Calculated properties

| Crystal | Symmetry | Case | Method | Result | measured |
|---|---|---|---|---|---|
| K7Bi9O24 | Pm | no spin | r²SCAN | density 7.10 g/cm^3; E$_{coh}$ 3.63 eV per atom; N(E$_F$) 0.059 per eV per atom | - |
| CrCo3 | Pm-3m | no spin | GGA-PBE | density 9.02 g/cm^3; E$_{coh}$ 4.74 eV per atom; N(E$_F$) 1.39 per eV per atom | - |
| Tb2Ni2In | Cmmm | - | r²SCAN | density 8.99 g/cm^3; E$_{hull}$ (compound itself excluded from the hull) -36 meV atom⁻¹; N(E$_F$) 0.54 per eV per atom | - |
| NdIrSi3 | I4mm | - | r²SCAN | density 7.90 g/cm^3; E$_{hull}$ (compound itself excluded from the hull) -39 meV atom⁻¹; N(E$_F$) 0.28 per eV per atom | - |
| anti-K2NiF4-type K$_4$OBr$_2$ | - | - | rev-vdW-DF2 | density 2.56 g/cm^3; E$_{hull}$ (compound itself excluded from the hull) 1 meV atom⁻¹ | - |
| Ir$_2$AcP | P6$_2$22, hexagonal | - | r²SCAN | density 13.61 g/cm^3; E$_{hull}$ (compound itself excluded from the hull) -71 meV atom⁻¹; E$_{coh}$ 6.31 eV per atom; N(E$_F$) 0.24 per eV per atom | - |
| Si$_2$O$_9$P$_2$ | R$\bar{3}$m, rhombohedral | - | r²SCAN | density 2.43 g/cm^3; E$_{hull}$ (compound itself excluded from the hull) 129 meV atom⁻¹; E$_{coh}$ 5.71 eV per atom | - |
| ThLa$_3$PO$_5$ | P3m1, trigonal | - | r²SCAN | density 7.01 g/cm^3; E$_{hull}$ (compound itself excluded from the hull) 58 meV atom⁻¹; E$_{coh}$ 6.93 eV per atom | - |
| VNa$_3$OS$_3$ | Cmc2$_1$, orthorhombic | - | r²SCAN | density 2.29 g/cm^3; E$_{hull}$ (compound itself excluded from the hull) -26 meV atom⁻¹; E$_{coh}$ 4.02 eV per atom | - |
| CoPuSb$_2$ | P4/nmm, tetragonal | - | r²SCAN | density 9.90 g/cm^3; E$_{hull}$ (compound itself excluded from the hull) 17 meV atom⁻¹; E$_{coh}$ 3.81 eV per atom; N(E$_F$) 0.56 per eV per atom | - |
| AlPd$_2$Ac | Pnma, orthorhombic | - | r²SCAN | density 9.10 g/cm^3; E$_{hull}$ (compound itself excluded from the hull) 30 meV atom⁻¹; E$_{coh}$ 4.70 eV per atom; N(E$_F$) 0.49 per eV per atom | - |
| Ta$_3$N$_5$ | C2/m, monoclinic | - | r²SCAN | density 9.89 g/cm^3; E$_{hull}$ (compound itself excluded from the hull) 79 meV atom⁻¹; E$_{coh}$ 7.17 eV per atom | density = 10.04 g/cm³ (Ti3O5 type, calculated from lattice constants, electron diffraction) |
| HfCu$_2$Br$_6$ | C2/m, monoclinic | - | rev-vdW-DF2 | density 5.23 g/cm^3; E$_{hull}$ (compound itself excluded from the hull) 8 meV atom⁻¹ | - |
| MgCa$_2$S$_3$ | P2/m, monoclinic | - | r²SCAN | density 2.40 g/cm^3; E$_{hull}$ (compound itself excluded from the hull) 78 meV atom⁻¹; E$_{coh}$ 4.58 eV per atom | - |
| NiBaAs | Pnma, orthorhombic | - | r²SCAN | density 6.13 g/cm^3; E$_{hull}$ (compound itself excluded from the hull) 9 meV atom⁻¹; E$_{coh}$ 4.07 eV per atom; N(E$_F$) 0.65 per eV per atom | - |
| Zn$_2$Ni$_4$Y | P4$_2$/mnm, tetragonal | - | r²SCAN | density 7.84 g/cm^3; E$_{hull}$ (compound itself excluded from the hull) 99 meV atom⁻¹; E$_{coh}$ 3.93 eV per atom; N(E$_F$) 0.65 per eV per atom | - |